Simulation summary

Cd5OSe4 (I-4m2, no. 119) | r2SCAN (remark: without LO-TO splitting) | maximum zone-center phonon frequency (no LO-TO splitting): 348 1/cm
BaBi2Al2O7 (R32, no. 155), +1.5% biaxial (0001) strain at constant perpendicular cell length | r2SCAN (remark: without LO-TO splitting) | maximum zone-center phonon frequency (no LO-TO splitting): 937 1/cm
SnH4 (C2/c, no. 15), under 1 GPa | r²SCAN+D3(BJ) (remark: without LO-TO splitting) | maximum zone-center phonon frequency (no LO-TO splitting): 1962 1/cm
BeAuVO4 (I-4, no. 82), keeping the BeAgVO4 lattice | LDA (remark: without LO-TO splitting) | maximum zone-center phonon frequency (no LO-TO splitting): 866 1/cm